Simulation summary

[DFT (PBEsol)] TaNb7N4 [No. 156], Nb_Ta⁰ center, 48-atom cell, chemical potentials of the pure elements: formation energy E_f = -0.01 eV
[MACE-MPA-0 (machine-learned potential)] Ti3Pt2Ga [No. 123], V_Ga⁰ center, 24-atom cell, chemical potentials of the pure elements: formation energy E_f = 2.60 eV
[PET-OMat-S (machine-learned potential)] Pb6S3Se2Te [No. 164], Te_Se⁰ center, 36-atom cell, chemical potentials of the pure elements: formation energy E_f = 0.44 eV
[r2SCAN+D3(BJ)] Hf2Zr2S5Te3 [No. 1], V_S⁰ center (site 2 of 5), 24-atom cell, chemical potentials of the pure elements: formation energy E_f = 4.35 eV
[MACE-MPA-0 (machine-learned potential)] TaTi3C4 [Cmmm], neutral Ti vacancy (site 1 of 2), 32-atom cell, from the pure elements (remark: doubtful: the cell's symmetry or starting geometry may have kept it from a lower structure): formation energy E_f = 7.04 eV
[rVV10] TiSnPtS6 [No. 8], V_S⁰ center (next to 2 Pt and 1 Ti), 27-atom cell, chemical potentials of the pure elements: formation energy E_f = 1.69 eV
[MS-PBEl] RuIn2 [P4/mmm], neutral Ru-on-In antisite, 24-atom cell, In-rich (remark: doubtful: it includes the strain energy of another functional's geometry): formation energy E_f = 2.39 eV
[DFT (r2SCAN)] Pd2Ni [I4/mmm], neutral Pd vacancy, 27-atom cell, Pd-rich (remark: doubtful: the cells may be in different spin or electronic states, so their differences needn't come from the stated change): formation energy E_f = 1.36 eV
[DFT (r2SCAN)] TlCdSbCl6 [No. 149], V_Cl⁰ center, 27-atom cell, chemical potentials of the pure elements: formation energy E_f = 2.69 eV
[hybrid DFT (HSE06)] SnGeSeTe [Pm], neutral Ge vacancy, 32-atom cell, from the pure elements (remark: doubtful: it includes the strain energy of another functional's geometry): formation energy E_f = 0.37 eV
[SCAN+rVV10] K2CdSn [No. 63], Sn_Cd⁰ center, 32-atom cell, chemical potentials of the pure elements (remark: doubtful: it includes the strain energy of another functional's geometry): formation energy E_f = 0.46 eV
[optPBE-vdW] HfSn2PtS8 [No. 156], V_Sn⁰ center (site 1 of 2), 36-atom cell, chemical potentials of the pure elements (remark: doubtful: it includes the strain energy of another functional's geometry): formation energy E_f = 3.06 eV
[DFT (PBEsol)] K2TiS3 [C2/c], neutral Ti vacancy, 24-atom cell, from the pure elements: formation energy E_f = 5.61 eV
[PET-OMat-S (machine-learned potential)] In3AlSb4 [No. 5], V_Sb⁰ center (next to 1 Al and 3 In), 48-atom cell, chemical potentials of the pure elements: formation energy E_f = 2.16 eV
[SevenNet-0 (machine-learned potential)] Hf5TiN6 [No. 187], Ti_Hf⁰ center (site 1 of 3), 48-atom cell, chemical potentials of the pure elements: formation energy E_f = 0.11 eV
[r2SCAN+rVV10] Ca3Ni2Ga3 [No. 2], V_Ca⁰ center (14-fold site), 32-atom cell, chemical potentials of the pure elements: formation energy E_f = 2.39 eV
[r2SCAN-L] Si5C [No. 164], V_C⁰ center, 36-atom supercell, Si-rich conditions (remark: doubtful: it includes the strain energy of another functional's geometry): formation energy E_f = 1.59 eV
[DFT-LDA] Cs3CoH6 [No. 225], V_Cs⁰ center (6-fold site), 30-atom cell, chemical potentials of the pure elements (remark: doubtful: it includes the strain energy of another functional's geometry): formation energy E_f = 1.65 eV
[optB88-vdW] TaTe5 [Cmcm], neutral Te vacancy (6-fold site), 36-atom cell, Ta-rich (remark: doubtful: it includes the strain energy of another functional's geometry): formation energy E_f = 0.03 eV
[hybrid DFT (HSE06)] Hf3Co3Ga [No. 63], V_Hf⁰ center (6-fold site), 42-atom cell, chemical potentials of the pure elements (remark: doubtful: it includes the strain energy of another functional's geometry): formation energy E_f = 3.59 eV
[DFT-LDA] Sr4Te3 [No. 166], V_Sr⁰ center (6-fold site), 28-atom supercell, Sr-rich conditions (remark: doubtful: it includes the strain energy of another functional's geometry): formation energy E_f = 3.21 eV
[MS1] In6NPAs4 [No. 6], As_i⁰ center, 24-atom cell, chemical potentials of the pure elements (remark: doubtful: it includes the strain energy of another functional's geometry): formation energy E_f = 1.32 eV
[hybrid DFT (HSE06)] V2AlN [No. 166], neutral vanadium antisite on the Al site, 28-atom cell, chemical potentials of the pure elements (remark: doubtful: it includes the strain energy of another functional's geometry): formation energy E_f = -0.45 eV
[r2SCAN+rVV10] ZrPt2S2Te4 [No. 156], V_S⁰ center (site 2 of 2), 36-atom cell, chemical potentials of the pure elements: formation energy E_f = 1.55 eV